V_O with 2 added H near the a-HfO2/a-SiO2 interface, in the amorphous HfO2, 5.5 Å away from interface 1; HSE06 hybrid DFT (remark: one site in one model; a lower structure may be missing; the passivant doesn't stay bonded at the defect; not checked against measurements); BE (positive if bound) vs. 2 separate interstitial H 3.8 Å into a-HfO2, EF set at the a-HfO2 VBM -0.16 eV; Eb (positive = bound) vs. 2 isolated interstitial H atoms 3.8 Å into a-HfO2, EF at midgap of a-HfO2 -0.16 eV